crystal & symmetry & case & method & result \\
\hline
NpAlGa & P6/mmm & 2 + 2 superlattice & MACE-MPA-0 (machine-learned potential) & V/N 18.9 Å^3/atom \\
MnNiS2 & P-4m2 & - & DFT (r2SCAN) & reflectivity at 589 nm 41.74 %; real refractive index (589 nm) 2.522; extinction coefficient at 589 nm 2.216; real refractive index (193 nm) 1.940; extinction coefficient at 193 nm 1.604 \\